Computed values

orthorhombic K2NbO6Sb [Pmm2], -3% biaxial strain in the (100) plane, other dimensions held; PBEsol; mean distance to the nearest neighbour: 2.101 Å; shortest distance from Nb to its first shell of neighbours: 1.924 Å; longest distance from Nb to its first shell of neighbours: 1.990 Å
monoclinic CoNiSi4 [C2/m]; LDA; formation energy: -0.58 eV/atom
monoclinic GeSi4Sn3 [Cm]; PBEsol; volume: 25.3 Å³/atom
monoclinic As3Ga6PSb2 [Cm], on the lattice of In6PAs3Sb2; LDA; density of states within about 0.4 eV of the Fermi level: 0.425 states/eV per atom